| Crystal | Case | Functional | Remark | Result |
|---|---|---|---|---|
| bare cubic TaN(100), distorted | reaction [C2H3O2]* + HfCl4 → Cl* + [C2H3O2]HfCl3* at a full inhibitor layer of acetic acid (bound by AcOH → C2H3O2* + ½ H2; 5.2 per nm²), 1.54 nm² cell, gas at 10 Pa | transition-state theory on rev-vdW-DF2//r2SCAN+rVV10 | not checked against measurements; in the adsorbed product the ligand only bridges to the surface; its electronic state is in doubt; the ideal slab's distortion is peculiar to this cell; the product can fall back, so it assumes a further step that takes 1 s; with estimated vibrations | log10 of the site-normalized net reaction rate in s⁻¹ at 150 °C, with competing channels neglected -10.7; log10 of the site-normalized net reaction rate in s⁻¹ at 250 °C, with competing channels neglected -9.1; log10 of the site-normalized net reaction rate in s⁻¹ at 350 °C, with competing channels neglected -9.6 |
| bare TiN(100) surface | reaction C2H5S* → C2H4 + S* + H* at a full inhibitor layer of diethyl sulfide (bound by Et2S → C2H5S* + C2H5*; 2.2 per nm²), 1.78 nm² cell | transition-state theory on r2SCAN+rVV10 | this method missed its lab check on layers' densities and losses; with estimated vibrations | log10 of the rate coefficient for desorption of the gaseous product in s⁻¹ at 250 °C 11.5 |
| clean Cu(111) | reaction [C4H7O2]* + HfCl4 → Cl* + [C4H7O2]HfCl3* at a full inhibitor layer of butanoic acid (bound by nPrCOOH → C4H7O2* + ½ H2; 6.1 per nm²), 1.48 nm² cell | optB88-vdW//r2SCAN+rVV10 | not checked against measurements | ΔE_rxn (separated reactants → adsorbed products) 0.23 eV |
| Si(100)-(2×1), with one H on each dimer atom, carrying the product of Si-H* + Ru(tmm)(CO)3 → Si-Ru(CO)3(tmm·H)* | reaction Ru(CO)3(tmm·H)* + H2 → Ru(CO)2(tmm·H)(H2)* + CO, 1.18 nm² cell | r2SCAN+rVV10 | not checked against measurements; from a constrained structure, not a true saddle; the precursor's own reaction is doubtful | surface reaction barrier starting from the adsorbed state 1.38 eV; apparent barrier (transition state vs. separated reactants) 1.34 eV |
| AlN(0001), with NH2 on three in four of the top Al atoms and NH3 on the rest, carrying the product of Mo(C6H6)2 → Mo(C6H6)* + C6H6 | reaction Mo(C6H6)* + H2 → Mo(H2)* + C6H6 (with the co-reactant's H-H bond parted), 1.00 nm² cell, gas at 10 Pa | transition-state theory on r2SCAN+rVV10 | not checked against measurements; a lower path may exist; from a constrained structure, not a true saddle; its electronic state is in doubt; the polar slab has an unscreened field; the precursor's own reaction is doubtful; with estimated vibrations | log10 of the site-normalized net reaction rate in s⁻¹ at 150 °C, with competing channels neglected -10.5; log10 of the site-normalized net reaction rate in s⁻¹ at 250 °C, with competing channels neglected -7.7; log10 of the site-normalized net reaction rate in s⁻¹ at 350 °C, with competing channels neglected -5.8; log10 of the site-normalized net reaction rate in s⁻¹ at 450 °C, with competing channels neglected -4.5 |
| bare NiSi(010) surface, indexed in Pnma with b as the shortest axis | reaction [C4H9S]* + MoCl5 → Cl* + [C4H9S]MoCl4 at a full inhibitor layer of butanethiol (bound by BuSH → C4H9S* + H*; 4.4 per nm²), 1.13 nm² cell | r2SCAN+rVV10 | not checked against measurements; other bonds change too; the slab has a lower form | ΔE_rxn (separated reactants → adsorbed products) -1.49 eV; overall reaction energy, separated reactants to separated products 0.18 eV |
| amorphous Si₃N₄ bearing 4.3 fluorine atoms and 4.3 NH groups per square nanometer | reaction Hf(MeCp)2Me(OMe) → Hf(MeCp)2(OMe)* + Me* (opening one of the surface's Si-N bonds; Hf(MeCp)2Me(OMe) = methoxo(methyl)bis(methylcyclopentadienyl)hafnium), 1.16 nm² cell, gas at 10 Pa | transition-state theory on ωB97M-V//r2SCAN+rVV10 | r2SCAN+rVV10 missed its lab check on sticking probabilities; its edge-sharing tetrahedra may be unusually reactive; one patch of a glass that a learned potential made; the saddle may be that of another motion; the slab has a lower form; with estimated vibrations | log10[k(250 °C)/s⁻¹] for the adsorbed precursor state reacting -2.3 |
| amorphous SiO2 with 4.1 OH per nm² | tetrakis(dimethylamido)molybdenum adsorbed on a full inhibitor layer of bis(dimethylamino)dimethylsilane (bound by SiMe2(NMe2)2 + H* → SiC4H12N* + C2H7N; 2.1 per nm²), less one molecule per cell,, 1.45 nm² cell | r2SCAN+rVV10 | one patch of a glass that a learned potential made; the reference layer relaxed to a lower form; the slab has a lower form | shortest H(molecule)–H(inhibitor) distance 2.18 Å; precursor Mo height above the top non-hydrogen atom of the undisturbed layer 1.3 Å; Q_Bader(adsorbate) 0.01 e |
| bare C54-TiSi2(001) | reaction C4H10O3P* + H2O → BuPO3H2 + OH* at a full inhibitor layer of butylphosphonic acid (bound by BuPO3H2 → PC4H10O3* + H*; 3.8 per nm²), 1.57 nm² cell | optB88-vdW//r2SCAN+rVV10 | r2SCAN+rVV10 missed its lab check on layers' densities and losses; includes a rearrangement of the surface; the saddle may be that of another motion; the slab has a lower form | surface reaction barrier starting from the adsorbed state 0.86 eV |
| a-WO₃ with 4.1 OH/nm² (W native oxide model) | reaction C5H13O2Si* + H2O → C5H14O3Si + H* at a full inhibitor layer of trimethoxy(propyl)silane (bound by Si(nPr)(OMe)3 + H* → SiC5H13O2* + CH4O; 2.0 per nm²), 1.46 nm² cell | rev-vdW-DF2//r2SCAN+rVV10 | r2SCAN+rVV10 missed its lab check on layers' densities and losses; one patch of a glass that a learned potential made | surface reaction barrier starting from the adsorbed state 0.94 eV; apparent barrier (transition state vs. separated reactants) 0.64 eV; ΔE_rxn (separated reactants → adsorbed products) -0.21 eV; overall reaction energy, separated reactants to separated products 0.85 eV; gaseous product desorption energy 1.06 eV |
| amorphous Al₂O₃ with 7.2 OH/nm² | reaction O-H* + MoO2Cl2 → O-MoO2Cl* + HCl at a full inhibitor layer of butylsilane (bound by SiH3(nBu) + H* → SiC4H11* + H2; 2.7 per nm²), 1.11 nm² cell, gas at 10 Pa | transition-state theory on r2SCAN+rVV10 | not checked against measurements; one patch of a glass that a learned potential made; the slab has a lower form; with estimated vibrations | log10 of the site-normalized net reaction rate in s⁻¹ at 250 °C, with competing channels neglected 3.0; log10 of the site-normalized net reaction rate in s⁻¹ at 400 °C, with competing channels neglected 2.1; log10 of the site-normalized net reaction rate in s⁻¹ at 550 °C, with competing channels neglected 1.6 |
| bare Mo(110) | Si(NCO)4 adsorbed on a full inhibitor layer of butanethiol (bound by BuSH → C4H9S* + ½ H2; 5.9 per nm²), 1.54 nm² cell | optB88-vdW//r2SCAN+rVV10 | not checked against measurements; its electronic state is in doubt | non-dissociative adsorption energy (negative if bound) -0.61 eV |
| wurtzite CoO(0001) with 5.7 bridging OH per nm² (a model of native cobalt oxide) | reaction O-H* + Hf(NMe2)4 → O-Hf(NMe2)3* + HNMe2 (Hf(NMe2)4 = tetrakis(dimethylamido)hafnium) at a full inhibitor layer of 3-hexyne (bound by hexyne + H* → C6H11*; 2.8 per nm²), 1.40 nm² cell | optB88-vdW//r2SCAN+rVV10 | not checked against measurements; from a constrained structure, not a true saddle; this method nearly closes the oxide's gap | apparent barrier (transition state vs. separated reactants) 3.28 eV; surface reaction barrier starting from the adsorbed state 4.09 eV |
| model ruthenium native oxide, disordered RuO₂ on Ru(0001), OH density 3.8 per nm² | reaction Hf(NMe2)4 → C8H23HfN4* + H* (by C-H scission; Hf(NMe2)4 = tetrakis(dimethylamido)hafnium) at a full inhibitor layer of butanethiol (bound by BuSH + OH* → C4H9S* + H2O; 3.8 per nm²), 1.57 nm² cell | optB88-vdW//r2SCAN+rVV10 | not checked against measurements; an unconfirmed saddle; its electronic state is in doubt; one patch of a glass that a learned potential made | apparent barrier (transition state vs. separated reactants) 0.24 eV; surface reaction barrier starting from the adsorbed state 1.39 eV; E_TS(inhibited) − E_TS(uninhibited), each at its best site 2.16 eV |
| clean Co(0001) | reaction [C4H9O3P]H* + Ru(EtCp)2 → [C4H9O3P]Ru(EtCp)* + EtCpH (Ru(EtCp)2 = bis(ethylcyclopentadienyl)ruthenium) at a full inhibitor layer of butylphosphonic acid (bound by BuPO3H2 → PC4H10O3* + ½ H2; 5.4 per nm²), less one molecule per cell,, 1.47 nm² cell | optB88-vdW//r2SCAN+rVV10 | not checked against measurements; from a constrained structure, not a true saddle | apparent barrier (transition state vs. separated reactants) 3.34 eV; surface reaction barrier starting from the adsorbed state 4.32 eV |
| hydroxylated rutile SnO₂(110), with 4.7 terminal OH and 4.7 bridging OH per nm² | reaction O-[C3H9Si]* + Hf(NMe2)4 → O-Hf(NMe2)3* + [C3H9Si]NMe2 (Hf(NMe2)4 = tetrakis(dimethylamido)hafnium) at a full inhibitor layer of (dimethylamino)trimethylsilane (bound by SiMe3(NMe2) + H* → SiC3H9* + C2H7N; 2.3 per nm²), less one molecule per cell,, 1.29 nm² cell | r2SCAN+rVV10 | not checked against measurements; other bonds change too; sensitive to the slab's thickness | ΔE_rxn (separated reactants → adsorbed products) -1.31 eV; overall reaction energy, separated reactants to separated products -1.00 eV |
| amorphous HfO₂ with 6.7 OH/nm² | inhibitor layer of benzoic acid (bound by PhCOOH + OH* → C7H5O2* + H2O), 1.19 nm² cell, 0.8 molecules per nm² | r2SCAN+rVV10 | one patch of a glass that a learned potential made | mean oxygen-hafnium bond length to the surface 2.29 Å; mean carbon-hafnium bond length to the surface 2.65 Å; average Bader charge on each molecule's largest adsorbed fragment -0.75 e; Δμ per cell vs. the uninhibited surface (positive for positive end outward) 0.27 e Å |
| clean Ru(0001) | reaction HfCl4 → HfCl3* + Cl* at a full inhibitor layer of p-toluidine (bound by toluidine → C7H8N* + ½ H2; 1.9 per nm²), less one molecule per cell,, 1.57 nm² cell, gas at 10 Pa | transition-state theory on rev-vdW-DF2//r2SCAN+rVV10 | not checked against measurements; with estimated vibrations | log10[k(250 °C)/s⁻¹] for the adsorbed precursor state reacting 12.6 |
| amorphous InGaZnO₄ with 6.9 OH/nm² | reaction O-H* + Hf(MeCp)2Me(OMe) → O-Hf(MeCp)2(OMe)* + CH4 (Hf(MeCp)2Me(OMe) = methoxo(methyl)bis(methylcyclopentadienyl)hafnium), 1.16 nm² cell, gas at 10 Pa | transition-state theory on ωB97M-V//r2SCAN+rVV10 | r2SCAN+rVV10 missed its lab check on sticking probabilities; one patch of a glass that a learned potential made; the slab has a lower form | log10[k(250 °C)/s⁻¹] for the adsorbed precursor state reacting 7.0 |
| (110)-oriented W with a (2×1) superstructure of O in threefold hollows (one O per two surface W atoms) | MoOCl4 adsorbed, 1.13 nm² cell | rev-vdW-DF2//r2SCAN+rVV10 | not checked against measurements; a structure isn't fully relaxed; includes a rearrangement of the surface | non-dissociative adsorption energy (negative if bound) -2.46 eV |
| Ge(100)-(2×1):H with one H per dimer atom | reaction Ge-H* + SiCl4 → Ge-SiCl3* + HCl, 1.28 nm² cell, gas at 10 Pa | transition-state theory on HSE06-D3(BJ)//r2SCAN+rVV10 | r2SCAN+rVV10 missed its lab check on sticking probabilities; with estimated vibrations | log10[k(250 °C)/s⁻¹] for the adsorbed precursor state reacting -4.7 |
| hydroxylated m-ZrO₂(1̄11) with 4.5 × 10¹⁴ bridging OH/cm² | reaction Ru(tmm)(CO)3 → Ru(tmm)(CO)2* + CO (Ru(tmm)(CO)3 = tricarbonyl(trimethylenemethane)ruthenium) at a full inhibitor layer of ethanol (bound by EtOH + OH* → C2H5O* + H2O; 4.5 per nm²), 1.33 nm² cell, gas at 10 Pa | transition-state theory on HSE06-D3(BJ)//r2SCAN+rVV10 | not checked against measurements; a higher saddle may lie on the way; from a constrained structure, not a true saddle; the constraint may raise the top; with estimated vibrations | log10[k(250 °C)/s⁻¹] for the adsorbed precursor state reacting -19.7 |
| OH/H-terminated Si₀.₅Ge₀.₅(100) (Si-OH and Ge-H on every dimer, alternating from side to side along the row) | reaction O-H* + MoOCl4 → O-MoOCl3* + HCl, 1.22 nm² cell | rev-vdW-DF2//r2SCAN+rVV10 | not checked against measurements; one random arrangement of the alloy | ΔE_rxn (separated reactants → adsorbed products) -0.95 eV; overall reaction energy, separated reactants to separated products -0.81 eV; gaseous product desorption energy 0.13 eV |